Computed values

According to r²SCAN+rVV10, the polar Pca2₁ phase of HfO$_{2}$ with 6.25 cat.% Sc and compensating vacancies on 1.56% of O sites ((001) film, ε$_{xx}$ = ε$_{yy}$ = +2%, single SQS cell (Hf$_{30}$Sc$_{2}$O$_{63}$)) has a mean displacement of the anions along the polar axis from the cubic fluorite positions of 0.253 Å.